First-principles data

Formula & Symmetry & Theory & Bulk elastic modulus [GPa] \\
\hline
CuCo$_{2}$AuO$_{4}$ & R$\bar{3}$m & r²SCAN+U & 209 \\